Simulation summary

r2SCAN gives MnP-type RhSi(010) under a thin melt-quenched SiO2 layer (layer of 38 atoms per nm², mean of 2 samples, 142 Å² surface cell) (remark: a learned potential made the layer) an average Rh-O bonding distance, added atoms to substrate atoms of 2.36 Å, an average Rh-Si bonding distance, added atoms to substrate atoms of 2.46 Å and an average Si-O bonding distance, added atoms to substrate atoms of 1.68 Å.

r2SCAN predicts that fcc Rh(110) with a single O adatom per supercell (periodic surface cell of 123 Å²) has an average Rh-O bonding distance, added atoms to substrate atoms of 1.86 Å.